DFT results

Fe$_2$In$_3$ in P$\bar{3}$m1 / MS-PBEl / net moment: 0.92 μB per atom
AlCoCuRu in I4/mmm / LDA / net moment: 0.35 μB per atom
FeTaTe3 in P21/m / LDA / net moment: 0.39 μB per atom
WMn2Ga in Fm-3m / r2SCAN / net moment: 1.32 μB per atom